When KPbTlBr6 in P312 is calculated with LDA (remark: doubtful: it includes the strain energy of another functional's geometry), the E_f is -1.15 eV atom⁻¹. When SnSi5C6 in Pmm2 is calculated with HSE, the computed energy gap is 1.66 eV. We ran r²SCAN on the V-Ni compound V₅Ni in #10 ((001) in-plane biaxial strain of +0.5%) and found that its longest Ni bond length in the first coordination shell is 3.011 angstrom. We ran GGA-PBEsol on the tantalum titanium nitride TaTiN₂ in #36 (cell parameters taken from TaWN₂) and found that its total EPC strength λ is 0.432 and its mean free path le of conduction electrons at 300 K is 3.753 nm. We ran r²SCAN on Ga₄P₃As in #156 ((112̄0) in-plane biaxial strain of -1%) and found that its lattice parameter a is 3.856 angstrom, its lattice constant c is 12.67 angstrom, its ρ_calc is 4.512 g/cc, its mean nearest-neighbour (NN) spacing is 2.358 angstrom, its shortest P–neighbor distance in the first coordination shell is 2.348 angstrom and its longest P bond length in the first coordination shell is 2.368 angstrom. When ZnAlBSe₄ in #82 is calculated with LDA+U, the computed energy gap is 2.35 eV. When Si2CGe in Fmm2 (-0.8% uniaxial strain along [001]) is calculated with GGA-PBEsol, the DOS within ~0.2 eV of EF is 0.070 states/eV per atom, the E_strain is 0.515 meV/atom and the uniaxial stress (tension positive) is -1.289 GPa. We ran HSE on indium tantalate in #65 (+1% [100] uniaxial strain) and found that its computed energy gap is 4.02 eV. When Cd₂Ge₂AsP₂Sb in #5 is calculated with r²SCAN, the ρ_calc is 5.173 g/cc, the mean nearest-neighbour (NN) spacing is 2.463 angstrom, the lattice parameter a is 12.76 angstrom, the lattice constant b is 5.897 angstrom, the lattice constant c is 6.037 angstrom and the conventional unit-cell parameter β is 117.3 degrees. When the Pt-Cu-Al compound PtCuAl in #44 is calculated with r2SCAN+rVV10, the DOS within ~0.2 eV of EF is 0.270 states/eV per atom, the avg. Fermi velocity vF is 9.779 10⁵ m/s, the Drude ħω_p (rms average over x, y and z) is 7.314 eV and the directionally averaged resistivity–mean free path product is 9.401 10⁻¹⁶ Ω m². We ran GGA-PBEsol on NaLiSe in P4/nmm and found that its shear modulus (VRH average) is 20.52 GPa, its VRH-averaged elastic modulus E is 50.60 GPa, its single-crystal elastic constant C11 is 66.56 GPa, its single-crystal elastic constant C12 is 7.18 GPa and its single-crystal elastic constant C13 is 20.33 GPa. When Ti4V4C3N in I4mm is calculated with HSE, the volume per atom is 11.2 Å³ per atom. We ran GGA-PBEsol on the Ta-Mo compound TaMo in #12 and found that its ρ(300 K) is 7.3 μΩ·cm. We ran LDA on CsRb₂NbSe₃Te in #8 (+1% [010] uniaxial strain) and found that its computed energy gap is 1.76 eV. We ran HSE on the Nb-Ru-Mo compound Nb₄Ru₂Mo₃ in #164 (remark: doubtful: it includes the strain energy of another functional's geometry) and found that its E_f is -0.25 eV atom⁻¹. We ran r²SCAN on LiCoBr4 in I-4 and found that its computed energy gap is 0.34 eV. We ran WC on Tl₂SiCl₆ in #225 and found that its volume per atom is 24.4 Å³ per atom. When the lithium iridium bismuth oxide LiIrBi₂O₆ in #146 ((112̄0) in-plane biaxial strain of -3.6%) is calculated with r²SCAN, the computed energy gap is 0.00 eV. We ran HSE03+SOC on K₅AuO₂Te in #123 and found that its single-crystal elastic constant C13 is 15.28 GPa, its single-crystal elastic constant C33 is 53.30 GPa, its single-crystal elastic constant C44 is 8.16 GPa, its VRH Poisson's ratio is 0.293, its polycrystalline P-wave velocity is 3.395 km s⁻¹ and its shear sound speed (polycrystalline) is 1.838 km s⁻¹. When the zinc hafnium nitride ZnHfN₂ in #156 (under 15 GPa) is calculated with r²SCAN, the volume change is -6.191 %. We ran GGA-PBEsol on KCdSbBr5Cl in P1 (remark: doubtful) and found that its CBM effective mass is 0.96 mₑ. We ran HISS on the silver oxide Ag₄O₃ in #141 and found that its computed energy gap is 0.00 eV. When the Lu-Ag-Al compound Lu₃Ag₂Al in #164 is calculated with PET-OMAD-S (machine-learned potential), the shear modulus (VRH average) is 30.57 GPa, the VRH-averaged elastic modulus E is 80.95 GPa, the single-crystal elastic constant C11 is 125.1 GPa, the single-crystal elastic constant C12 is 59.66 GPa, the single-crystal elastic constant C13 is 46.17 GPa and the single-crystal elastic constant C33 is 136.3 GPa. We ran SCAN+rVV10 on YSi2 in P6/mmm (+2.4% uniaxial strain along [1-100]) and found that its DOS within ~0.2 eV of EF is 0.501 states/eV per atom, its avg. Fermi velocity vF is 7.433 10⁵ m/s and its uniaxial stress (tension positive) is -2.506 GPa. When the magnesium mercury zinc telluride Mg₂HgZnTe₄ in #115 is calculated with r²SCAN (remark: without LO-TO splitting), the ω_max(Γ) is 288 cm^-1. When CuIn₃P₂Te₂ in #115 is calculated with GGA-PBEsol, the bulk modulus is 58 GPa. We ran PET-OMat-S (machine-learned potential) on PbZn₃SSe₃ in #8 (cell parameters taken from HgZn₃SSe₃) (remark: without LO-TO splitting) and found that its ω_max(Γ) is 313 cm^-1. When the lithium silver chloride Li₄AgCl₅ in #160 is calculated with r²SCAN, the ρ_calc is 2.409 g/cc, the mean nearest-neighbour (NN) spacing is 2.375 angstrom, the lattice parameter a is 3.902 angstrom, the lattice constant c is 49.06 angstrom and the ⟨d⟩ from the Cl site to its 4 NNs is 2.417 angstrom. We ran HSE on platinum manganese in #51 (remark: not the ground state; doubtful) and found that its lowest q = 0 optical phonon frequency ν_opt (minus sign if imaginary) is 50.52 cm^-1. When the yttrium gold selenide YAuSe₂ in #12 is calculated with HSE, the bulk modulus is 50 GPa. When LaYMn₂Co₂Sb₄ in #21 is calculated with GGA-PBEsol, the magnetic moment per atom is 0.71 μB/atom. When BaClBr in #62 is calculated with HSE, the volume per atom is 34.7 Å³ per atom.